Calculated properties

| Compound | Symmetry | System | Theory | Remark | Result |
|---|---|---|---|---|---|
| α-quartz SiO2 | P3221, #154 | C incorporated on the O sublattice complexed with C incorporated on the O sublattice, q = -1, point group C1 | RPBE at r2SCAN's lattice | - | C–C bond length at the defect 1.496 angstrom |
| cubic diamond (C) | - | C self-interstitial complexed with As on a lattice site, Cs geometry, charge q = 0 | r2SCAN | the defect's name may not fit its relaxed structure; the defect has a further local mode, which wasn't calculated | shortest C–C bond length at the defect 1.326 angstrom; total magnetic moment (spin contribution) 1 μ_B |
| pristine Mo(110) | - | C atom (in C4F4; bonded to C and F, and to 3 Mo of the surface) of reacted hexafluorobutadiene (split into C4F4 (on Mo) and 2 × F (on Mo)), coverage = 0.89/nm2 | r2SCAN+rVV10 | other products may be lower | C-C bond distance 1.43 angstrom; C-F bond distance 1.43 angstrom; shortest C–Mo bond length to the surface 2.16 angstrom; longest adsorbate–surface C–Mo bond 2.42 angstrom; height along the surface normal, measured from the adsorbate-free slab's topmost heavy atom 1.7 angstrom |
| m-HfO2 | - | C incorporated on the O sublattice complexed with C incorporated on the O sublattice, q = -2, at one 4-coordinate O site and one 3-coordinate O site, point group C1 | RPBE at r2SCAN's lattice | - | C–C bond length at the defect 1.557 angstrom |
| 4H-SiC | - | C self-interstitial, 4H, q = +2, Cs symmetry | RPBE at r2SCAN's lattice | - | C–C bond length at the defect 1.278 angstrom |
| amorphous Al2O3 with 7.2 OH per nm² | - | C atom (bonded to 2 C and N) of intact adsorbed aniline, coverage 0.90 per nm² | r2SCAN+rVV10 | one small patch, and a learned potential made the glass; the surface is metastable, as it has a lower form | C-C bond distance 1.39 angstrom; C-N bond distance 1.44 angstrom; height along the surface normal, measured from the adsorbate-free slab's topmost heavy atom 0.6 angstrom |
| monoclinic ZrO2 | - | C incorporated on the O sublattice complexed with C incorporated on the O sublattice, charge state +4, 3-fold coordinated O site, C1 symmetry | RPBE at r2SCAN's lattice | - | C–C bond length at the defect 1.347 angstrom |